HSE06//r2SCAN+rVV10 run on Si(111), with one OH on each top Si atom (remark: an idealized termination; a thin slab's edges, which may be those of its other face) finished: VBM energy with respect to the vacuum level = -4.69 eV, E_CBM (vs. vacuum) = -3.17 eV